Computed values

GaN(0001) with 75 % Cl coverage relative to top-layer Ga, etch step *GaCl + *N + HF(g) + HF(g) → *GaCl-F + *N-H + HF(g), where F is shared with Ga and Ga (HF splitting its H-F bond over GaCl and N, with a second HF as the proton's relay), initial d(N–Ga) = 1.93, 1.94, 1.95, 1.98 Å at one N site, 1.05 nm² supercell by RPBE//r²SCAN+rVV10 (remark: not checked against measurements; a better way to the gas may need less; other bonds change too; the polar slab has an unscreened field; the product isn't quite the equation's) → product desorption energy -0.39 eV